InZnSc6 (space group P4/mmm, tetragonal)
functional: r²SCAN
D(E) averaged from about 0.4 eV below to about 0.4 eV above EF: 1.320 states/eV per atom

Pt2Ni12Ge7 (space group P-6), In substituting for Ge (site 1 of 3), 1 in 14
functional: mBEEF
D(E) averaged from about 0.4 eV below to about 0.4 eV above EF: 0.489 states/eV per atom

Ni2InSn (space group Pmm2), neutral Ni-on-Sn antisite (site 2 of 3), 24-atom cell
functional: HSEsol
D(E) averaged from about 0.4 eV below to about 0.4 eV above EF: 0.247 states/eV per atom
electron spin polarization in an energy window around EF: 7.47 %
net μ_spin per cell: 4.315 Bohr magnetons
largest local magnetic moment (spin contribution): 1.484 Bohr magnetons

Zn4Cu7Ni (space group P-1, triclinic), Fe-on-Cu substitution (next to 7 Cu, 2 Ni and 3 Zn), 1 in every 14 substituted
functional: r²SCAN
D(E) averaged from about 0.4 eV below to about 0.4 eV above EF: 0.345 states/eV per atom
electron spin polarization in an energy window around EF: -16.06 %
net μ_spin per cell: 3.608 Bohr magnetons
largest local magnetic moment (spin contribution): 3.059 Bohr magnetons

Ni5Pd7Co2 (space group P3m1, trigonal), Ag-on-Ni substitution (site 5 of 5), Ag doping level: 20%
functional: AM05
D(E) averaged from about 0.4 eV below to about 0.4 eV above EF: 1.405 states/eV per atom
electron spin polarization in an energy window around EF: -59.45 %
net μ_spin per cell: 8.445 Bohr magnetons
largest local magnetic moment (spin contribution): 1.970 Bohr magnetons

Pd2Ge (space group I4/mmm, tetragonal), Zn-on-Ge substitution, 1 in every 8 substituted
functional: GGA-PBEsol
D(E) averaged from about 0.4 eV below to about 0.4 eV above EF: 0.417 states/eV per atom

L12 Co3V, Au-on-Co substitution, 1 in every 24 substituted
functional: GGA-PBEsol
D(E) averaged from about 0.4 eV below to about 0.4 eV above EF: 0.980 states/eV per atom

BaCuZnAl (space group R3m), Ge substituting for Al, 1 in 8
functional: r²SCAN
D(E) averaged from about 0.4 eV below to about 0.4 eV above EF: 0.517 states/eV per atom